First-principles data

At the r2SCAN's bands fitted to HSE06's (with spin-orbit coupling) level, Al$_{2}$Te$_{5}$ (I4/m) (temperature: 300, bands: hse06, carriers: electrons, doping: 19) shows an E$_{CBM}$ − E$_{VBM}$ of the bands used (HSE06+SOC) of 1.58 eV.

According to r2SCAN's bands fitted to HSE06's (with spin-orbit coupling), CdMg$_{3}$Sb$_{4}$ (P2$_{1}$) (temperature: 300, bands: hse06, carriers: electrons, doping: 19) has an E$_{CBM}$ − E$_{VBM}$ of the bands used (HSE06+SOC) of 1.00 eV.

According to r2SCAN's bands fitted to HSE06's (with spin-orbit coupling), SnGe$_{4}$Te$_{5}$ (R3m) (temperature: 600, bands: hse06, carriers: electrons, doping: 19) has an E$_{CBM}$ − E$_{VBM}$ of the bands used (HSE06+SOC) of 0.38 eV.

At the r2SCAN's bands fitted to HSE06's (with spin-orbit coupling) level, Zn$_{3}$MgSb$_{4}$ (P2$_{1}$) (temperature: 900, bands: hse06, carriers: holes, doping: 19) shows an E$_{CBM}$ − E$_{VBM}$ of the bands used (HSE06+SOC) of 0.62 eV.

According to r2SCAN's bands fitted to HSE06's (with spin-orbit coupling), MgCdSb4 (F222) (temperature: 600, bands: hse06, carriers: holes, doping: 19) has an E$_{CBM}$ − E$_{VBM}$ of the bands used (HSE06+SOC) of 0.94 eV.

At the r2SCAN's bands fitted to HSE06's (with spin-orbit coupling) level, Zn$_{13}$Sb$_{10}$ (C2) (temperature: 600, bands: hse06, carriers: holes, doping: 19) shows an E$_{CBM}$ − E$_{VBM}$ of the bands used (HSE06+SOC) of 0.56 eV.

At the r2SCAN's bands fitted to HSE06's (with spin-orbit coupling) level, Sn$_{2}$As$_{3}$P (Cm) (temperature: 900, bands: hse06, carriers: holes, doping: 19) shows an E$_{CBM}$ − E$_{VBM}$ of the bands used (HSE06+SOC) of 1.30 eV.

According to r2SCAN's bands fitted to HSE06's (with spin-orbit coupling), RuP$_{4}$ (P4$_{1}$2$_{1}$2) (temperature: 600, bands: hse06, carriers: holes, doping: 19) has an E$_{CBM}$ − E$_{VBM}$ of the bands used (HSE06+SOC) of 1.51 eV.

At the r2SCAN's bands fitted to HSE06's (with spin-orbit coupling) level, NiBi$_{2}$O$_{4}$ (P4/ncc) (temperature: 600, bands: hse06, carriers: holes, doping: 19) shows an E$_{CBM}$ − E$_{VBM}$ of the bands used (HSE06+SOC) of 2.26 eV.

According to r2SCAN's bands fitted to HSE06's (with spin-orbit coupling), SnGeTe$_{2}$ (R3m) (temperature: 600, bands: hse06, carriers: electrons, doping: 19) has an E$_{CBM}$ − E$_{VBM}$ of the bands used (HSE06+SOC) of 0.46 eV.

According to r2SCAN's bands fitted to HSE06's (with spin-orbit coupling), Si$_{2}$TeS (P1) (temperature: 900, bands: hse06, carriers: holes, doping: 19) has an E$_{CBM}$ − E$_{VBM}$ of the bands used (HSE06+SOC) of 1.04 eV.

According to r2SCAN's bands fitted to HSE06's (with spin-orbit coupling), Ga$_{6}$LiSi (Cmce) (temperature: 900, bands: hse06, carriers: holes, doping: 19) has an E$_{CBM}$ − E$_{VBM}$ of the bands used (HSE06+SOC) of 1.26 eV.

At the r2SCAN's bands fitted to HSE06's (with spin-orbit coupling) level, In$_{4}$Te$_{2}$S (Pnnm) (temperature: 300, bands: hse06, carriers: electrons, doping: 19) shows an E$_{CBM}$ − E$_{VBM}$ of the bands used (HSE06+SOC) of 0.43 eV.

At the r2SCAN's bands fitted to HSE06's (with spin-orbit coupling) level, Y$_{2}$SrTe$_{4}$ (P2/m) shows an E$_{CBM}$ − E$_{VBM}$ of the bands used (HSE06+SOC) of 1.04 eV.

At the r2SCAN's bands fitted to HSE06's (with spin-orbit coupling) level, SnPd$_{3}$O$_{8}$ (P2) shows an E$_{CBM}$ − E$_{VBM}$ of the bands used (HSE06+SOC) of 1.50 eV.

At the r2SCAN's bands fitted to HSE06's (with spin-orbit coupling) level, Cu$_{3}$CsO$_{2}$ (P$\bar{3}$m1) (temperature: 900, bands: hse06, carriers: electrons, doping: 19) shows an E$_{CBM}$ − E$_{VBM}$ of the bands used (HSE06+SOC) of 2.76 eV.